First-principles data

According to MACE-MPA-0 (machine-learned potential), Ti3Al intermetallic [Fm-3m] has a lowest ω_opt(Γ) (< 0 if imaginary) of 159.5 1/cm.
At the DFT-LDA level, Ru2Si (ruthenium silicide) [Pnma] shows a calculated E_g of 0.00 eV.
At the r²SCAN level, Ag2CuPb intermetallic [Pmn21] (at the lattice parameters of Ag2CuSn) shows a density of states within about 0.2 eV of the Fermi energy of 0.256 states/eV per atom.
According to GGA-PBE, LaYAl2O6 (lanthanum yttrium aluminum oxide) [I-42m] ((001) in-plane biaxial strain of -3%) (remark: doubtful) has a harmonic average of the effective mass of holes over crystal directions of 1.624 m0.
At the MS2 level, VTiSi2 (vanadium titanium silicide) [Cmmm] (+1.5% [001] uniaxial strain) (remark: doubtful) shows an average v_F of 3.554 10⁵ m/s.
According to GGA-PBEsol, WMoO6 (tungsten molybdenum oxide) [P4/n] ((001) in-plane biaxial strain of +2.4%) has an ε_⊥ (normal to the (001) plane) of -0.605 %.
At the AM05 level, LiGaGe [P63mc] (+2% biaxial strain in the (0001) plane) shows a ΔE vs. the undeformed cell of 7.022 meV/atom and an average in-plane stress (tensile positive) of 2.827 GPa.
According to GGA-PBEsol, PNbS4 [I-4] has a lowest ω_opt(Γ) (< 0 if imaginary) of 98.46 1/cm.
According to PET-OMat-S (machine-learned potential), Ta2NbVO10 [Pm] (+2% biaxial strain in the (100) plane) has a ΔE vs. the undeformed cell of 13.47 meV/atom and an average in-plane stress (tensile positive) of 7.617 GPa.
At the SevenNet-0 (machine-learned potential) level, SnSrHf2O6 (tin strontium hafnium oxide) [P4/mmm] shows a lowest ω_opt(Γ) (< 0 if imaginary) of -165.8 1/cm.
According to GGA-PBE, Cd3MnO4 (cadmium manganese oxide) [Pm-3m] (-3% [001] uniaxial strain) has a total magnetic moment per atom of 0.00 μB per atom.
According to PBEsol+SOC, an isolated sheet of W2S3Se (at the lattice parameters of Ti2S3Se) (remark: doubtful) has an electron affinity χ of 4.33 eV.
At the GW (G0W0@PBE) level, Sn2S3Se [P3m1] ([11-20], [1-100] shear strain component = +2.25%) shows a calculated E_g of 1.00 eV.
At the optB86b-vdW level, Pt4GeSi [C2/m] shows a formation energy of -0.51 eV per atom.
According to HSEsol, HfWO5 (hafnium tungsten oxide) [Pm] has a calculated smallest direct gap of 1.770 eV.
According to GGA-PBE, vacancy-ordered double perovskite TiRb2Cl6 has a lowest ω_opt(Γ) (< 0 if imaginary) of 22.82 1/cm.